formula  case  method  remark  C 1s core-level binding energy (CLBE, from the surface's pre-adsorption vacuum level, aligned to one measured peak) [eV]
hydroxylated hexagonal La₂O₃(0001) surface at a coverage of 10.0 OH nm⁻²  C atom (in C3H8AlO2; bonded to 3 H and C; one of 2 alike) of the adsorbed product of the step O-AlMe(OiPr)* + H2O → O-Al(OH)(OiPr)* + CH4 (earlier: AlMe2(OiPr) monomer binds at O-H and loses Me as CH4), coverage 0.83 per nm²  r2SCAN ΔSCF on r2SCAN+rVV10 geometries  its lab check passed, but had no case like this; one of several forms of this termination; the surface is metastable, as it has a lower form; the product may have lower forms; a little less sure, as it converged slowly  288.78